First-principles data

## ZrNbW4 [F-43m]
DFT (r2SCAN) results
reflectance (450 nm): 59 %
reflectance (550 nm): 59 %
reflectance (633 nm): 58 %
reflectance (650 nm): 58 %

## Ba3Fe2HfO8 [P-3m1]
r2SCAN+U results
field gradient Vzz (Fe): -9.62 ×10²¹ V/m²
field gradient's asymmetry (Fe): 0.00
field gradient Vzz (Hf): -8.36 ×10²¹ V/m²
field gradient's asymmetry (Hf): 0.00
quadrupole coupling size (Hf): 681 MHz
highest NQR line (Hf): 146 MHz

## Y3Co2Si7 [Cmmm]
DFT (r2SCAN) results
reflectance (450 nm): 52 %
reflectance (550 nm): 56 %
reflectance (633 nm): 54 %
reflectance (650 nm): 53 %

## Ca3Co3(AsO4)4 [P2_1/c]
r2SCAN+U results
electrons per atom (filled shells, O 2p): 5.1
band centre from the valence band top (filled shells, O 2p): -2.95 eV

## tolovkite (IrSbS), 121Sb Mössbauer spectrum
DFT (r2SCAN) results
isomer shift against InSb (Sb): 0.38 mm/s
quadrupole coupling (Sb): -18.68 mm/s
field gradient Vzz (Sb): 42.6 ×10²¹ V/m²
field gradient's asymmetry (Sb): 0.00

## CuRu2O6 [P4_2/mnm]
r2SCAN+U results
magnetisation: 0.054 T
spin polarisation at Fermi level: 26 %

## thallium aluminum molybdate [P-3m1]
DFT (r2SCAN) results
mean Bader basin volume (Tl): 28.0 Å³
mean Bader basin volume (Al): 3.2 Å³
mean Bader basin volume (Mo): 11.4 Å³
mean Bader basin volume (O): 17.1 Å³

## Ba2Zn3Ge5 [Ibam]
DFT (r2SCAN) results
interband ε2 (3 eV): 18
interband ε2 (5 eV): 6.9

## La2GaSb [Cmcm]
r2SCAN+rVV10 results
shear modulus: 27.9 GPa
Young's modulus: 70.9 GPa
Poisson ratio: 0.27
density: 6.07 g/cm³
hydrostatic bulk modulus: 49.2 GPa
universal anisotropy index: 1.2

## RbAg2IBr6 [P1]
r2SCAN+rVV10 results
electrons per atom (filled shells, Br 4p): 5.4
band centre from the valence band top (filled shells, Br 4p): -2.17 eV

## CaScAs [I4/mmm]
DFT (r2SCAN) results
states at the Fermi level per eV per atom of its element (Ca 3d): 0.36
states at the Fermi level per eV per atom of its element (Sc 3d): 0.87
states at the Fermi level per eV per atom of its element (As 4s): 0.005
states at the Fermi level per eV per atom of its element (As 4p): 0.048

## K2Y2ZrSe6 [C2/m]
r2SCAN+rVV10 results
bulk modulus: 35 GPa